Simulation summary

| Formula | System | Theory | Shortest bond from adsorbate Ir to surface Ir [Å] | Shortest bond from adsorbate C to surface Ir [Å] | Shortest bond from adsorbate O to surface Ir [Å] | Longest Ir-C bond length within the adsorbate [Å] | Longest C-C bond length within the adsorbate [Å] | Longest Ir-O bond length within the adsorbate [Å] |
|---|---|---|---|---|---|---|---|---|
| Ir(C₂H₄)₂(acetylacetonato) complex on Ir(211) pre-dosed with 5.5 H per nm² | 1.82 nm² cell, acac: acetylacetonate | rev-vdW-DF2 | 2.72 | 2.20 | 2.05 | 2.17 | 1.50 | 2.15 |